a (011)-oriented CsHSi2O5 surface [No. 62] (terminated by half a layer of H over O) was studied in r²SCAN, where its occupied surface-state level above the bulk VBM equals 1.21 eV, its energy separation of unfilled surface states below the conduction-band bottom equals 0.18 eV and its direction-averaged surface stress (tensile positive) equals 0.3 N/m.
a (110)-oriented alpha-cristobalite GaPO4 surface (terminated by GaO over O) was studied in r²SCAN, where its occupied surface-state level above the bulk VBM equals 0.29 eV, its energy separation of unfilled surface states below the conduction-band bottom equals 0.14 eV and its direction-averaged surface stress (tensile positive) equals -0.7 N/m.
The (101) surface of AgMg2GaTe4 [I-42m] (ending in half a plane of Ag over Te) was studied in r2SCAN+rVV10, where its occupied surface-state level above the bulk VBM equals 0.22 eV and its direction-averaged surface stress (tensile positive) equals 0.0 N/m.
a (110)-oriented columbite-type ZnV2O6 surface (terminated by O over O and V) was studied in r²SCAN, where its occupied surface-state level above the bulk VBM equals 0.64 eV and its direction-averaged surface stress (tensile positive) equals 0.0 N/m.
a (310)-oriented ZnCN2 surface [No. 122] (terminated by Zn over N) was studied in r²SCAN, where its occupied surface-state level above the bulk VBM equals 0.88 eV, its energy separation of unfilled surface states below the conduction-band bottom equals 0.43 eV and its direction-averaged surface stress (tensile positive) equals -0.7 N/m.
The (001) surface of C12H12HoNaO12 [C2221] (ending in O over O and O) was studied in r2SCAN+rVV10 (remark: 4f levels left out), where its occupied surface-state level above the bulk VBM equals 0.11 eV and its direction-averaged surface stress (tensile positive) equals -0.1 N/m.
a (1-11)-oriented HfZrO4 surface [No. 2] (terminated by O over O and O) was studied in r²SCAN, where its occupied surface-state level above the bulk VBM equals 0.29 eV and its direction-averaged surface stress (tensile positive) equals 3.2 N/m.
Within r²SCAN, a (01-12)-oriented Sr3Nb2O8 surface [No. 166] (terminated by O over SrO) is found to have an occupied surface-state level above the bulk VBM of 0.26 eV, an energy separation of unfilled surface states below the conduction-band bottom of 0.37 eV and a direction-averaged surface stress (tensile positive) of 1.6 N/m.
Within r²SCAN, a (100)-oriented Gd2S3-type Y2O3 surface (terminated by O over 2 O) is found to have an occupied surface-state level above the bulk VBM of 0.12 eV and a direction-averaged surface stress (tensile positive) of 1.6 N/m.
a (10-10)-oriented Y2ScN3 surface [No. 164] (terminated by YN over ScN) was studied in r²SCAN, where its occupied surface-state level above the bulk VBM equals 0.31 eV and its direction-averaged surface stress (tensile positive) equals -1.7 N/m.
Within r2SCAN+rVV10, the (100) surface of ZnAl2Te4 [I-4] (ending in 2 Te over ZnAl2) is found to have an occupied surface-state level above the bulk VBM of 0.58 eV and a direction-averaged surface stress (tensile positive) of 0.1 N/m.
a (100)-oriented CsAlBr4 surface [No. 62] (terminated by Br over Cs) was studied in r2SCAN+rVV10, where its occupied surface-state level above the bulk VBM equals 0.22 eV and its direction-averaged surface stress (tensile positive) equals 0.1 N/m.
Within r2SCAN+U, a (0001)-oriented 6H-Ba3NiRu2O9 surface (terminated by half a layer of Ni over BaO3) is found to have an occupied surface-state level above the bulk VBM of 0.37 eV and a direction-averaged surface stress (tensile positive) of -0.7 N/m.
Within r²SCAN, a (112)-oriented LiScF4 surface [No. 88] (terminated by F over F and F) is found to have an occupied surface-state level above the bulk VBM of 0.40 eV and a direction-averaged surface stress (tensile positive) of 1.7 N/m.
The (100) surface of B-type Sc2O3 [C2/m] (ending in half a plane of O over ScO) was studied in r²SCAN, where its occupied surface-state level above the bulk VBM equals 0.23 eV and its direction-averaged surface stress (tensile positive) equals -0.5 N/m.
Within r2SCAN+U, a (010)-oriented SrCaCrF7 surface [No. 62] (terminated by F over F and SrCaCrF3) is found to have an occupied surface-state level above the bulk VBM of 0.34 eV and a direction-averaged surface stress (tensile positive) of 0.7 N/m.
Within r²SCAN, a (110)-oriented LaScF6 surface [No. 225] (terminated by 2 F over LaScF2) is found to have an occupied surface-state level above the bulk VBM of 2.69 eV, an energy separation of unfilled surface states below the conduction-band bottom of 0.72 eV and a direction-averaged surface stress (tensile positive) of 0.1 N/m.
Within r²SCAN, a (110)-oriented MgZnZrO4 surface [No. 74] (terminated by half a layer of Zn over MgZrO4) is found to have an occupied surface-state level above the bulk VBM of 0.29 eV and a direction-averaged surface stress (tensile positive) of -0.5 N/m.
The (10-10) surface of SrBi2O6 [P-31m] (ending in half a plane of SrO2 over Bi) was studied in r²SCAN, where its occupied surface-state level above the bulk VBM equals 0.47 eV and its direction-averaged surface stress (tensile positive) equals 0.1 N/m.
Within r²SCAN, a (010)-oriented SrCu4S3 surface [No. 63] (terminated by Sr over 2 S) is found to have an occupied surface-state level above the bulk VBM of 0.24 eV and a direction-averaged surface stress (tensile positive) of -0.5 N/m.
Within r²SCAN, a (10-11)-oriented Sr3ZnTa2O9 surface [No. 164] (terminated by half a layer of ZnO2 over SrO) is found to have an occupied surface-state level above the bulk VBM of 0.32 eV, an energy separation of unfilled surface states below the conduction-band bottom of 0.39 eV and a direction-averaged surface stress (tensile positive) of 0.2 N/m.
Within r²SCAN, the (110) surface of Al2WO6 [P42/mnm] (ending in O (out of 3 O) over 2 O (out of 3 O) and Al4W2O6) is found to have an occupied surface-state level above the bulk VBM of 0.23 eV and a direction-averaged surface stress (tensile positive) of 1.3 N/m.
Within r2SCAN+rVV10, a (011)-oriented CuSeO4·5H2O surface [No. 2] (terminated by O (out of OH2) over 2 H (out of OH2) and H) is found to have an occupied surface-state level above the bulk VBM of 0.10 eV, an energy separation of unfilled surface states below the conduction-band bottom of 0.22 eV and a direction-averaged surface stress (tensile positive) of 0.5 N/m.
a (110)-oriented spinel MnSc2Se4 surface (terminated by half a layer of Sc over Se) was studied in r²SCAN, where its occupied surface-state level above the bulk VBM equals 0.56 eV and its direction-averaged surface stress (tensile positive) equals 0.6 N/m.
Within r²SCAN, a (40-3)-oriented β-Bi2Ti4O11 surface (terminated by O over O and O) is found to have an occupied surface-state level above the bulk VBM of 0.35 eV and a direction-averaged surface stress (tensile positive) of 2.0 N/m.
Within r2SCAN+rVV10, a (210)-oriented Al4SbAs3 surface [No. 215] (terminated by half a layer of SbAs over Al) is found to have an occupied surface-state level above the bulk VBM of 1.00 eV and a direction-averaged surface stress (tensile positive) of 1.3 N/m.
A (10-1) slab of Na(H3PO4)(HSO4) [No. 4] (terminated by NaHO over O) was studied in r2SCAN+rVV10, where its occupied surface-state level above the bulk VBM equals 0.19 eV and its direction-averaged surface stress (tensile positive) equals -0.1 N/m.
The (010) surface of UTe4Br5 [P-1] (ending in Br over Br and Te) was studied in r2SCAN+rVV10, where its occupied surface-state level above the bulk VBM equals 0.25 eV and its direction-averaged surface stress (tensile positive) equals 0.2 N/m.
a (100)-oriented LiFe2F6 surface [No. 102] (terminated by 3 F over LiFe2) was studied in r2SCAN+U, where its occupied surface-state level above the bulk VBM equals 0.10 eV and its direction-averaged surface stress (tensile positive) equals 0.2 N/m.
a (131)-oriented Na3Mn2SbO6 surface [No. 12] (terminated by O over Na3Mn2SbO4) was studied in r2SCAN+U, where its occupied surface-state level above the bulk VBM equals 0.21 eV, its energy separation of unfilled surface states below the conduction-band bottom equals 0.33 eV and its direction-averaged surface stress (tensile positive) equals 1.8 N/m.
a (011)-oriented KAuO2 surface [No. 47] (terminated by O over KAu) was studied in r²SCAN, where its occupied surface-state level above the bulk VBM equals 0.17 eV and its direction-averaged surface stress (tensile positive) equals 0.0 N/m.
a (010)-oriented MgH2Se2O8 surface [No. 14] (terminated by half a layer of O over Se, O, half a layer of O, O, H, Mg, H, O, 2 O, O, Se, Se, O, 2 O and O) was studied in r²SCAN, where its occupied surface-state level above the bulk VBM equals 0.94 eV and its direction-averaged surface stress (tensile positive) equals -0.1 N/m.